Computed values

Compound, Case, Method, Remark, Result
"aqueous HF2⁻ etch step on SiN_x (cage cluster Si4(NH)6, Si-N bond broken at corner Si(NH2)-NH, other corners H-passivated)", "3 further explicit waters, etchant at 1 mol/L, associative path", LC-ωPBE-D3(BJ)/SMD//B3LYP-D4, "this method missed its lab check; in ωB97M-V/SMD it lies below a neighboring minimum, so is no barrier from that side", G(TS2) − G(separated reactants) for the Si–N bond-breaking step at 25 °C -9.1 kJ mol⁻¹
Si–N bond-breaking reaction between HF2⁻ and a cluster mimicking silicon nitride (Si(NH2)2(OH)-NHSiH3) under aqueous conditions, "3 further explicit waters, etchant at 1 mol/L, associative path", DLPNO-CCSD(T)/CBS//B3LYP-D4 plus ωB97M-V/SMD solvation, "this method missed its lab check; in ωB97M-V/SMD it lies below a neighboring minimum, so is no barrier from that side", Gibbs free energy change from the isolated reactants to the second transition state (hydrogen transfer) at 25 °C 44.4 kJ mol⁻¹; ΔG‡ for H transfer via TS3 measured from the separated reactants at 25 °C 48.0 kJ mol⁻¹; ΔG‡ of TS4 (Si–N bond scission) measured from the separated reactants at 25 °C 7.3 kJ mol⁻¹
the aqueous cleavage of the B-O bond of B(OH)2-OSi(OH)3 (a cluster model of borosilicate glass) by H2F3⁻, "3 further explicit waters, etchant at 1 mol/L, associative path", LC-ωPBE-D3(BJ)/SMD//B3LYP-D4, "this method missed its lab check; in ωB97M-V/SMD it lies below a neighboring minimum, so is no barrier from that side", Gibbs free energy change from the isolated reactants to the second transition state (hydrogen transfer) at 25 °C 26.4 kJ mol⁻¹
B-O bond breaking by aqueous H3PO4 etchant in a BF2-OSi(OH)3 cluster model of BSG (borosilicate glass), "3 further explicit waters, etchant at 1 mol/L, associative path", ωB97M-V/SMD//B3LYP-D4, "this method missed its lab check; in ωB97M-V/SMD it lies below a neighboring minimum, so is no barrier from that side", "relative Gibbs energy of TS2 (2 H transfers, 25 °C, separated reactants = 0) -15.6 kJ mol⁻¹"